First-principles data

[rVV10] BI3 [P63/m], at 2 GPa: computed smallest direct gap = 2.247 eV
[r2SCAN] NaCaSeCl [R3m]: computed smallest direct gap = 3.362 eV